Calculated properties

formula; symmetry; case; theory; result
(11-20)-oriented rhombohedral ordered InP0.5Sb0.5 surface; R3m, No. 160; film thickness 6.7 Å; DFT-PBE; "nearest-neighbor distance averaged over all atoms 2.644 angstrom; film thickness (nucleus to nucleus) 5.279 angstrom; closest atom–atom distance 2.544 angstrom"
monoclinic vanadium tin sulfide (VSnS4); P2/m, No. 10; nanosheet, 1L nanosheet; PBE+D3(BJ); "nearest-neighbor distance averaged over all atoms 2.415 angstrom; thickness t measured between outermost atomic centres 2.893 angstrom; a-axis lattice constant 3.432 angstrom; cell parameter along the b axis 6.228 angstrom"
monoclinic platinum nickel germanide (PtNiGe2); P21/m, No. 11; (010) face, film thickness 7.3 Å; DFT-PBE; "nearest-neighbor distance averaged over all atoms 2.397 angstrom; film thickness (nucleus to nucleus) 5.617 angstrom; closest atom–atom distance 2.336 angstrom"
tetragonal strontium iron arsenide (SrFe2As2); I4/mmm, No. 139; (100) face, film thickness 6.0 Å; DFT-PBE; "nearest-neighbor distance averaged over all atoms 2.514 angstrom; film thickness (nucleus to nucleus) 4.400 angstrom; closest atom–atom distance 2.301 angstrom"
trigonal lutetium fluoride (LuF3); P-3m1, No. 164; (10-10) face, film thickness 10.1 Å; DFT-PBEsol; "nearest-neighbor distance averaged over all atoms 2.192 angstrom; film thickness (nucleus to nucleus) 8.910 angstrom; closest atom–atom distance 2.134 angstrom"
orthorhombic CrVO4; Cmcm; (110) surface, 4.6 Å film; DFT-PBEsol; "nearest-neighbor distance averaged over all atoms 1.806 angstrom; film thickness (nucleus to nucleus) 2.070 angstrom; closest atom–atom distance 1.739 angstrom"
nickel arsenide (NiAs2); -; slab model of the (001) surface, ca. 9 Å thick, outermost nickel exchanged for cobalt; DFT-PBEsol; "nearest-neighbor distance averaged over all atoms 2.263 angstrom; thickness t measured between outermost atomic centres 6.872 angstrom; nearest-neighbor distance between a substituted site and the rest of the film 2.216 angstrom"
(100)-oriented orthorhombic ordered InSe0.5S0.5 surface; Pmn21, No. 31; film thickness 8.1 Å; DFT-PBEsol; "nearest-neighbor distance averaged over all atoms 2.596 angstrom; film thickness (nucleus to nucleus) 8.502 angstrom; closest atom–atom distance 2.517 angstrom"
monoclinic palladium nickel silicide (PdNiSi2); P21/m, No. 11; (001) face, film thickness 11.9 Å; DFT-PBE; "nearest-neighbor distance averaged over all atoms 2.330 angstrom; film thickness (nucleus to nucleus) 10.65 angstrom; closest atom–atom distance 2.288 angstrom"
orthorhombic scandium aluminum indium nitride (Sc4AlInN6); Cmmm, No. 65; (010) face, film thickness 6.7 Å; DFT-PBE; "nearest-neighbor distance averaged over all atoms 2.134 angstrom; film thickness (nucleus to nucleus) 4.748 angstrom; closest atom–atom distance 1.998 angstrom"
SnS2; Fd-3m; (001) surface, 10.4 Å film; DFT-PBEsol; "nearest-neighbor distance averaged over all atoms 2.525 angstrom; film thickness (nucleus to nucleus) 8.258 angstrom; closest atom–atom distance 2.467 angstrom"
CdI2-type FeBr2; -; nanosheet, 2-layer-thick film; rev-vdW-DF2; "nearest-neighbor distance averaged over all atoms 2.602 angstrom; thickness t measured between outermost atomic centres 9.242 angstrom; average layer spacing d_avg 6.223 angstrom"
(110)-oriented orthorhombic Pt2Pd4GeSi2 surface; Amm2, No. 38; film thickness 6.9 Å; DFT-PBE; "nearest-neighbor distance averaged over all atoms 2.392 angstrom; film thickness (nucleus to nucleus) 6.263 angstrom; closest atom–atom distance 2.320 angstrom"
(010)-oriented orthorhombic ordered Sn0.5Ge0.5O2 surface; Cmmm, No. 65; film thickness 10.0 Å; DFT-PBE; "nearest-neighbor distance averaged over all atoms 1.957 angstrom; film thickness (nucleus to nucleus) 9.130 angstrom; closest atom–atom distance 1.871 angstrom"
(001)-oriented monoclinic ordered Zr0.5Ti0.5O2 surface; P21, No. 4; film thickness 15.4 Å; DFT (r2SCAN); "nearest-neighbor distance averaged over all atoms 1.977 angstrom; film thickness (nucleus to nucleus) 14.49 angstrom; closest atom–atom distance 1.876 angstrom"
(010)-oriented monoclinic intermetallic CoFe surface; P21/m, No. 11; film thickness 10.0 Å; DFT-PBE; "nearest-neighbor distance averaged over all atoms 2.403 angstrom; film thickness (nucleus to nucleus) 8.013 angstrom; closest atom–atom distance 2.373 angstrom"
(10-10)-oriented NiAs-type PtPb surface; -; film thickness 7.6 Å; DFT-PBE; "nearest-neighbor distance averaged over all atoms 2.789 angstrom; film thickness (nucleus to nucleus) 6.061 angstrom; closest atom–atom distance 2.720 angstrom"
(001)-oriented beta-Sn surface; -; film thickness 11.3 Å; DFT-PBE; "nearest-neighbor distance averaged over all atoms 3.014 angstrom; film thickness (nucleus to nucleus) 9.527 angstrom; closest atom–atom distance 2.979 angstrom"
(001)-oriented orthorhombic Ca2Sn surface; -; film thickness 14.4 Å; DFT-PBE; "nearest-neighbor distance averaged over all atoms 3.217 angstrom; film thickness (nucleus to nucleus) 13.45 angstrom; closest atom–atom distance 3.104 angstrom"
(010)-oriented monoclinic ordered Hf0.5Ti0.5O2 surface; P21/m, No. 11; film thickness 3.6 Å; DFT-PBE; "nearest-neighbor distance averaged over all atoms 1.875 angstrom; film thickness (nucleus to nucleus) 2.578 angstrom; closest atom–atom distance 1.807 angstrom"
tetragonal FeTe; P4/nmm, No. 129; nanosheet, 3-layer-thick film; PBE+D3(BJ); "nearest-neighbor distance averaged over all atoms 2.557 angstrom; thickness t measured between outermost atomic centres 16.32 angstrom; average layer spacing d_avg 6.318 angstrom"
(11-20)-oriented rhombohedral ordered Mg0.4Zn0.6S0.6Se0.4 surface; R3m, No. 160; film thickness 7.9 Å; DFT-PBEsol; "nearest-neighbor distance averaged over all atoms 2.345 angstrom; film thickness (nucleus to nucleus) 6.806 angstrom; closest atom–atom distance 2.236 angstrom"
(110)-oriented tetragonal TiHfCN surface; P4/mmm, No. 123; film thickness 6.7 Å; DFT-PBE; "nearest-neighbor distance averaged over all atoms 2.167 angstrom; film thickness (nucleus to nucleus) 4.501 angstrom; closest atom–atom distance 2.069 angstrom"
monoclinic platinum palladium selenide (PtPdSe4); P21/c, No. 14; (001) face, film thickness 11.8 Å; DFT-PBEsol; "nearest-neighbor distance averaged over all atoms 2.386 angstrom; film thickness (nucleus to nucleus) 10.68 angstrom; closest atom–atom distance 2.365 angstrom"